Computed values

## gaseous As(vinyl), name: vinylarsenic
binary-encounter-Bethe (BEB) theory on G0W0 levels//ωB97X-D3(BJ) results
remark: not checked against measurements
total cross section for ionization by electron impact at 70 eV: 9.51 Å²
total cross section for ionization by electron impact at 100 eV: 8.90 Å²
total cross section for ionization by electron impact at 200 eV: 6.70 Å²
total cross section for ionization by electron impact at 500 eV: 3.77 Å²
total cross section for ionization by electron impact at 1000 eV: 2.25 Å²

## surface reaction Si2H6(ads) → SiH3SiH2(ads) + H(ads) on Ni/Si-terminated NiSi(111) initially covered with 6.9 Cl adatoms per nm², 1.16 nm² cell
r²SCAN+rVV10//rev-vdW-DF2 results
remark: the same calculation in rev-vdW-DF2 missed its lab check on clean surfaces' barriers; the layer rearranges into a higher form than its reference, and a lower one may exist; the surface itself rearranges; the top lies below the separated reactants or products
reverse barrier height, Eb,rev, from products at infinite separation on the surface: 0.39 eV

## In-Ga-Zn oxide (amorphous, 3:2:1 metal atomic ratio), O atom (bonded to 2 In and 2 Ga; 2.82 Å from the defect) at an O vacancy holding two H (charge 0; as two H on metals; the missing O was bonded to 2 In, 1 Ga and 1 Zn; nearest metals Zn at 1.7 Å, Ga at 2.0 Å, In at 2.8 Å, In at 2.8 Å and In at 3.2 Å)
HSE06 on r²SCAN geometries results
remark: such values missed their lab check; a learned potential made the glass; includes a lasting rearrangement of the glass
nuclear quadrupole coupling constant C_Q of ¹⁷O: 5.11 MHz

## diffusion of subsurface O toward the Si/Ti-terminated TiSi(210) surface, axes b < c < a, the most weakly bound atom of an adsorbed layer of 10.3 O atoms/nm² (10 per cell), with the others left on the surface, from its most stable site up to 2.15 Å deep to that on the surface
RPBE + harmonic transition-state theory on rescaled rev-vdW-DF2 geometries and vibrations results
remark: not checked against measurements
common logarithm of the first-order rate constant (s⁻¹) at 200 °C: 4.8
common logarithm of the first-order rate constant (s⁻¹) at 300 °C: 6.3
common logarithm of the first-order rate constant (s⁻¹) at 400 °C: 7.3

## initially bare Al(100), then modified (added F: 12.6 per nm²), recoil ejection of AlF from the surface, kick along the outward normal to the group AlF as a whole with ligands that it shared with its neighbours, which has 5 Al-F, 2 Al-Al and 1 F-Al bonds to the surface and whose Al lies 1.16 Å below the highest atom, 1.27 nm² cell at 0 K
RPBE on r²SCAN geometries results
remark: the same calculation in r2SCAN missed its lab check on differences between elements' cohesive energies
frozen-geometry removal energy E_rem of neutral AlF: 7.40 eV

## H-containing amorphous SiBCN (8 at.% H, simulated as Si28B24N54C8H10), reaction B-N + CH3OH → B-OCH3 + H-N of one molecule with one B-N bond, at one 1.46 Å bond picked for a low transition state, with the attacked B bonded to 2 N and 1 C, and the leaving N to 1 B and 2 Si at angles of 109° and 114° to the bond
r²SCAN+rVV10 results
remark: barely checked against measurements; the glass is a bond-switching model; this glass's gap and easiest reactions may be those of defects; probably about 0.2 eV too low, to judge by coupled cluster on molecules; the attacked bond doesn't fully break
energy of the transition state with respect to the separated reactants (free molecule and glass): 0.00 eV
barrier height from the molecule's lowest-energy configuration adjacent to the bond: 0.74 eV

## diamond cubic silicon (Fd-3m), (S_{Si} + Se_{Si}) complex, in its lowest form at each charge
DD-r²SCAN results
minimum principal component of the elastic dipole tensor for q = 0 (positive = expansive): 0.2 eV
intermediate principal elastic dipole component, charge 0 (sign convention: positive = expansive): 0.2 eV
maximum eigenvalue of the elastic dipole tensor Pij for q = 0 (positive = expansive): 5.9 eV

## 4H-SiC(0001) slab whose top Si atoms each carry one OH, ordered monolayer of the silanetriol C6H8O3Si (O-H* + R-Si(OH)3 → O-Si(OH)2R* + H2O, R = phenyl), 4.88 molecules per nm², 2 per cell
BEEF-vdW on rev-vdW-DF2 geometries results
remark: not checked against measurements; on the hexagonally stacked one of this polytype's two terraces; the silanes aren't cross-linked
energy change per molecule on reaction of the gas with the uncoated surface (negative if energy is released): 1.11 eV

## Ti(0001) (clean surface), ordered monolayer of the amine C6H7N (R-NH2 → RNH2*, R = phenyl), 3.85 molecules per nm², 2 per cell
r²SCAN+rVV10 on rev-vdW-DF2 geometries results
remark: this kind of calculation missed its lab check; r2SCAN+rVV10's magnetism here may be an artefact; such changes were mostly too negative; not every molecule is bonded to the surface; a ring has leant over, and binds through its carbons; without spin, though the layer may be magnetic
ΔWF upon coating: -1.59 eV

## Ag_i in amorphous Zr2Al2O7, mean over cells' lowest sites
r²SCAN results
remark: not checked against measurements; a learned potential made the glass
ε(+/2+) − Ev: 0.52 eV

## low-density amorphous InGaZnO4 (5.24 g/cm³), Ga atom (bonded to 5 O; 3.59 Å from the defect) at an O vacancy (charge +2; the missing O was bonded to 1 In, 1 Ga and 1 Zn; nearest metals Ga at 2.4 Å, In at 2.5 Å, Zn at 2.6 Å, Ga at 2.8 Å and Zn at 3.3 Å)
r²SCAN results
remark: such values missed their lab check; a learned potential made the glass
⁷¹Ga C_Q: -18.7 MHz
asymmetry parameter of the nuclear quadrupole interaction: 0.52

## bixbyite indium oxide (Ia-3), (Ga_{In} + F_{i}) complex, charge 0, spin 1/2, on the In site with 6 O at a mean 2.18 Å, about C1 symmetry, nucleus: In with 6 O at 2.13 to 2.24 Å, 3.47 Å from the atom with the most spin
DD-PBE0 on HSE06 geometries results
¹¹⁵In nuclear quadrupole coupling constant: -112 MHz
site spin magnetisation (Voronoi-cell integration): -0.002 electrons